Calculated properties

Formula  Space group  Case  Functional  Result
trigonal TaNbMoP3  P3m1, no. 156  -  TASK  near-Fermi-level density of states (DOS, window half-width ≈ 0.4 eV) 0.327 states/eV per atom
tetragonal MgScHfFe  P4mm, no. 99  neutral antisite hafnium on the iron sublattice, 32-atom cell  DFT (r2SCAN)  avg. 1NN radial relaxation around the defect (+ outward, − inward) 0.168 angstrom; largest atomic shift in the host crystal 0.170 angstrom